Crystal  Space group  Functional  r2SCAN band gap with spin-orbit coupling [eV]
LaYSe3  Pmmn, #59  r2SCAN + SOC  0.81
La2PdS3  C2/c  r2SCAN + SOC  1.29
Ra3Mo2O6N2  R-3m, #166  r2SCAN + SOC  3.49
Sr2PtCl8  C2/m  r2SCAN + SOC  1.92